Simulation summary

According to r²SCAN, Ta migration by the interstitial mechanism in ZrSi2 (Cmcm) (axes c < a < b) has a QTAIM (Bader) net atomic charge of Ta at the saddle point of 0.47 e, a local magnetic moment on Ta in the transition state of 0 μB, a relaxation volume at the saddle point of 22.1 Å³, a shortest Ta-Si interatomic distance at the saddle point of 2.46 Å and a shortest Ta-Zr interatomic distance at the saddle point of 2.75 Å.

According to r2SCAN on r2SCAN+rVV10 geometries, a surface Ta atom (bonded to 5 N, and to C of the adsorbate; 0.6 Å below the adsorbate-free surface's top heavy atom; one of 2 alike) beside reacted CF (split into C (on N and Ta) and F (on Ta)) on distorted, bare (100) slab of cubic TaN (coverage 0.65 per nm²) (remark: the thin slab distorts; the surface is metastable, as it has a lower form; other products may be lower) has a ground-state partial charge on Ta from Bader analysis of 1.88 e and a Bader charge on Ta in the core-hole state, including the charge of the hole of 1.38 e.

According to r²SCAN, the tantalum–vacancy complex (Ta_W–V_S) in 2H-tungsten(IV) sulfide (2H polytype, at the measured lattice, charge -1, atom: Ta with 5 S at 2.41 to 2.44 Å and 2 W at 3.04 Å, part of the defect) has a ground-state q_Bader(Ta) of 1.57 e.

At the r²SCAN level, decohesion at a (111) layer of tantalum atoms substituting for cobalt in cobalt disilicide (CoSi2) (Fm-3m, cubic) (fluorite-type structure, 2.05 Ta per nm² or 1 per 4 primitive cells of the plane, neutral cell, cut between atomic planes 1.53 Å apart, with Si outermost on both sides, with Ta in the crystal before cleaving) shows a partial charge on tantalum from Bader analysis of 0.80 e, a d_min(Ta-Si) of 2.471 Å and an elongation along the sheet normal of 0.16 Å.